Simulation summary

Compound, Symmetry, Case, Theory, Remark, Result
ordered AgCd0.5Zn1.5GaS4, No. 1, "Si(Ga) center, 1a position with (x, y, z) = (0.98, 0.99, 0.51)", HSE06, -, transition level ε(+1/0) measured from the VBM 2.63 eV; transition level ε(+1/0) measured down from the CBM 0.04 eV
LaCO3F, No. 189, Va(F) center, DD-RSH-CAM, "The perfect crystal gains by a distortion that a defect or a carrier set off in another calculation, so it is probably unstable at 0 K, and these numbers are for the undistorted form; From another starting structure this defect rearranged the whole cell, so a lower form exists, its energies are upper limits, and its levels may be wrong", transition level ε(+1/0) measured from the VBM 6.51 eV; transition level ε(+1/0) measured down from the CBM 2.72 eV; transition level ε(0/-1) measured from the VBM 7.46 eV; transition level ε(0/-1) measured down from the CBM 1.78 eV
Ca4AsPO, No. 107, "Va(Ca) center, 4b site (0, 0.5, 0.17)", r2SCAN with HSE06 band edges, further charges may be stable, transition level ε(-1/-2) measured from the VBM 0.06 eV; transition level ε(-1/-2) measured down from the CBM 1.97 eV
antifluorite Na2S, No. 225, P(S) center, HSE06, -, transition level ε(+2/+1) measured from the VBM 0.52 eV; transition level ε(+2/+1) measured down from the CBM 3.01 eV; transition level ε(+1/0) measured from the VBM 0.75 eV; transition level ε(+1/0) measured down from the CBM 2.77 eV; transition level ε(0/-1) measured from the VBM 2.19 eV; transition level ε(0/-1) measured down from the CBM 1.34 eV
CdRbCl3, No. 62, "S(Cl) center, Wyckoff 4c, x = 0.47, y = 0.25, z = 0.1", HSE06, -, transition level ε(+3/+1) measured from the VBM 0.81 eV; transition level ε(+3/+1) measured down from the CBM 4.30 eV; transition level ε(+1/0) measured from the VBM 1.97 eV; transition level ε(+1/0) measured down from the CBM 3.15 eV; transition level ε(0/-1) measured from the VBM 1.97 eV; transition level ε(0/-1) measured down from the CBM 3.15 eV
Li8N2Te, No. 109, "Va(Li) center, Wyckoff 16c, x = 0.19, y = 0.25, z = 0.55", HSE06, further charges may be stable, transition level ε(0/-1) measured from the VBM 0.42 eV; transition level ε(0/-1) measured down from the CBM 2.97 eV
β-Si3N4, -, Ge(Si)–O(i) center, r2SCAN, the host may rearrange around Ge_Si–O_i(-2), transition level ε(0/-2) measured from the VBM 1.68 eV
Nb3Bi7O18, No. 1, Bi(i) center, r2SCAN with HSE06 band edges, further charges may be stable, transition level ε(+3/+1) measured from the VBM 2.76 eV; transition level ε(+3/+1) measured down from the CBM 0.50 eV
CuAu-ordered GaAs0.5P0.5, No. 115, Va(As) center, HSE06, -, transition level ε(+3/+1) measured from the VBM 0.02 eV; transition level ε(+3/+1) measured down from the CBM 1.87 eV; transition level ε(+1/-1) measured from the VBM 0.81 eV; transition level ε(+1/-1) measured down from the CBM 1.08 eV
barytocalcite Ba0.5Ca0.5CO3, -, "N(O) center, Wyckoff position 4f (0.35, 0.54, 0.11)", r2SCAN with HSE06 band edges, -, transition level ε(+1/0) measured from the VBM 0.86 eV; transition level ε(+1/0) measured down from the CBM 5.87 eV; transition level ε(0/-1) measured from the VBM 2.71 eV; transition level ε(0/-1) measured down from the CBM 4.02 eV
SrMoN3, P1, "Mo vacancy, site 1a at 0.48 0.51 0.98", HSE06, further charges may be stable, transition level ε(+3/+2) measured from the VBM 0.55 eV; transition level ε(+3/+2) measured down from the CBM 0.88 eV; transition level ε(+2/+1) measured from the VBM 1.05 eV; transition level ε(+2/+1) measured down from the CBM 0.37 eV
baddeleyite-type HfO2, -, In(Hf)–F(i) center, HSE06, In_Hf–F_i(0) can rearrange into a lower defect; the host may rearrange around In_Hf–F_i(0); In_Hf–F_i can rearrange into a lower defect, transition level ε(0/-2) measured from the VBM 1.83 eV; transition level ε(0/-2) measured down from the CBM 3.85 eV
Y2S3, Pnma, "Hf on Y's site, site 4c at 0.01 0.25 0.19", HSE06, -, transition level ε(+1/0) measured from the VBM 1.43 eV; transition level ε(+1/0) measured down from the CBM 0.02 eV
Li5AlO4, Pbca, "Fe on Li's site, site 8c at 0.17 0.62 0.61", r2SCAN with HSE06 band edges, -, transition level ε(+2/+1) measured from the VBM 1.91 eV; transition level ε(+2/+1) measured down from the CBM 4.72 eV; transition level ε(+1/0) measured from the VBM 4.53 eV; transition level ε(+1/0) measured down from the CBM 2.10 eV; transition level ε(0/-1) measured from the VBM 6.01 eV; transition level ε(0/-1) measured down from the CBM 0.62 eV
CuYSe2, No. 12, "Br(Se) center, 4i site at (0.38, 0, 0.71)", r2SCAN with HSE06 band edges, -, transition level ε(+1/0) measured from the VBM 1.91 eV; transition level ε(+1/0) measured down from the CBM 0.06 eV
BeCdS2, No. 122, S(i) center, HSE06, -, transition level ε(+2/+1) measured from the VBM 0.37 eV; transition level ε(+2/+1) measured down from the CBM 3.16 eV; transition level ε(+1/0) measured from the VBM 0.61 eV; transition level ε(+1/0) measured down from the CBM 2.91 eV; transition level ε(0/-2) measured from the VBM 3.20 eV; transition level ε(0/-2) measured down from the CBM 0.32 eV